Calculated properties

Calculations on indium-site lead (site 3 of 5) in SnIn₁₂Ca₃ (P4/mmm) (1 out of 24) with optB88-vdW (remark: doubtful: it includes the strain energy of another functional's geometry) yield a substitution energy of 0.09 eV.

Calculations on IrWO₄ (010) (Cmmm) (13.4 Å thick) with r2SCAN yield a surface energy of 1.01 J m-2.